an N vacancy near the SiO$_{2}$/polar-Al$_{0.25}$Ga$_{0.75}$N interfaces (interface 2: N-polar Al$_{0.25}$Ga$_{0.75}$N(000$\bar{1}$) against SiO$_{2}$, site 5.9 Å into Al$_{0.25}$Ga$_{0.75}$N with 2 Al and 2 Ga neighbours) was studied in r²SCAN (remark: one site in one model; not converged with the cell's size; an unsure charge correction; the same calculation in HSE06 missed its lab check), where its defect transition level (+3/+1) above E$_{V}$ of Al$_{0.25}$Ga$_{0.75}$N equals 0.53 eV.
aluminum vacancy (V_Al) in the vicinity of the Al$_{2}$O$_{3}$/Al$_{0.25}$Ga$_{0.75}$N(0001) interface (3.4 Å deep in Al$_{0.25}$Ga$_{0.75}$N from interface 1, the Ga-polar (0001) face of Al$_{0.25}$Ga$_{0.75}$N in contact with Al$_{2}$O$_{3}$, 4-fold N coordinated) was studied in HISS (remark: one site in one model; a metastable level in HSE06; the defect moves or rebonds away from this site; a broken-symmetry spin state; the same calculation in HSE06 missed its lab check), where its defect transition level (+2/+1) above E$_{V}$ of Al$_{0.25}$Ga$_{0.75}$N equals 0.44 eV.
Within HISS, an N dangling bond (backed by two Si and one Ga) with added H near the interface of Si3N4 on the polar faces of Al0.25Ga0.75N (1.4 Å into the amorphous Si3N4 from interface 1, the metal face, (0001), of Al0.25Ga0.75N against Si3N4) (remark: one site in one model; a metastable level in HSE06; a lower structure may be missing; the defect moves or rebonds away from this site; the carrier is trapped on other atoms nearby; the same calculation in HSE06 missed its lab check) is found to have a defect transition level (+1/0) above E$_{V}$ of Al$_{0.25}$Ga$_{0.75}$N of 1.27 eV.